First-principles data

* Ba2Ni5Ge4 (C2/m), (100) surface, 10.8 Å film: WC (remark: doubtful: it includes the strain energy of another functional's geometry) γ_surf 1.20 J/m2
* (10-10)-oriented ordered In0.5Al0.5N surface (R-3m, No. 166), slab thickness = 3.6 Å: DFT-PBE workfunction 4.40 eV
* Al5GaN6, slab model of the (10-10) surface, t_film ≈ 9 Å, surface ∥ parent {11-20}_hex, Sc replacing the outermost Al: optB88-vdW CBM depth below vacuum 1.96 eV
* ordered GeS0.5Se0.5, neutral selenium vacancy in a sheet, 32-atom host supercell: DFT-HSE06 E_vac − E_VBM 4.97 eV